1. Zn₂PtO₄ (space group P2₁/m): HSE06 hybrid DFT theoretical bandgap 3.31 eV